Rh$_{4}$CuGe$_{2}$ (space group No. 166); DFT-r2SCAN; real permittivity ε′ at 633 nm -0.96; imaginary part of the dielectric function at 633 nm 17